{"formula": "surface Mo–N(CH₃)₂ bond scission, Mo(N(CH₃)₂)4* → Mo(N(CH₃)₂)3* + N(CH₃)₂*, on Mo(321) with 13.2 preadsorbed O per nm²", "case": "1.67 nm² cell", "xc": "rev-vdW-DF2", "remark": "the layer has a lower arrangement that the search missed", "Mo-N distance in the transition state (breaking bond) [Å]": 2.56, "magnitude of the transition state's imaginary frequency (rigid slab) [cm-1]": 131, "net Bader charge on the adsorbate in the transition state [e]": 0.32, "zero-point correction to the forward barrier [eV]": -0.03}